First-principles data

Calculations on Sc<sub>2</sub>HfNiIr<sub>2</sub>Al<sub>3</sub> (space group Amm2) with DFT (r2SCAN) yield an electric field gradient (EFG) V<sub>zz</sub> at iridium nuclei of 31.8 ×10²¹ V/m², an electric field gradient asymmetry η at the iridium nucleus of 0.14, a modulus of the iridium nuclear quadrupole coupling e²Qq/h of 627 MHz and a highest nuclear quadrupole resonance frequency of iridium of 315 MHz.

With DFT (r2SCAN), we obtain for Ir-193 Moessbauer spectrometry of CoIrSi (cobalt iridium silicide) (space group Pnma) a ΔE<sub>Q</sub>(Ir) of 1.32 mm/s, an electric field gradient (EFG) V<sub>zz</sub> at iridium nuclei of 8.28 ×10²¹ V/m² and an electric field gradient asymmetry η at the iridium nucleus of 0.44.

Calculations on FeNb<sub>3</sub>Se<sub>6</sub> (iron niobium selenide) (space group P6<sub>3</sub>22) with DFT (r2SCAN) yield an electric field gradient (EFG) V<sub>zz</sub> at selenium nuclei of 6.77 ×10²¹ V/m² and an electric field gradient asymmetry η at the selenium nucleus of 0.55.

Calculations on the Sc-Fe-Pt compound Sc<sub>2</sub>Fe<sub>3</sub>Pt (space group P6<sub>3</sub>/mmc) with DFT (r2SCAN) yield an electric field gradient (EFG) V<sub>zz</sub> at platinum nuclei of -21.3 ×10²¹ V/m² and an electric field gradient asymmetry η at the platinum nucleus of 0.00.

With DFT (r2SCAN), we obtain for Au-197 Moessbauer spectrometry of Li-Au-Ga compound Li<sub>3</sub>AuGa<sub>2</sub> (space group I4<sub>1</sub>/amd) a ΔE<sub>Q</sub>(Au) of -0.38 mm/s.

With r2SCAN with HSE06 band edges, we obtain for Nb incorporated on the Mo sublattice (Nb<sub>Mo</sub>) in Cs<sub>5</sub>BiMo<sub>4</sub>O<sub>16</sub> (cesium bismuth molybdenum oxide) (space group C2/c) (site 8f at 0.21 0.31 0.64, in the growth that favours it most) (remark: further charges may be stable) a formation energy for E<sub>F</sub> in the middle of the band gap of 1.14 eV.

Calculations on TlRuTeO<sub>6</sub> (space group P312) with r2SCAN + spin-orbit coupling yield a magnetic anisotropy constant K of 1.24 MJ/m³ and a magnetic anisotropy ΔE of 1.1 meV per magnetic atom.

With r2SCAN + spin-orbit coupling, we obtain for the Ca-La-Co compound CaLaCo<sub>4</sub> (space group R3m) a magnetic anisotropy constant K of 0.68 MJ/m³, a magnetic anisotropy ΔE of 0.10 meV per magnetic atom, an anisotropy field of 2.9 T, a magnetic hardness parameter of 1.57 and a theoretical (BH)_max of 69 kJ/m³.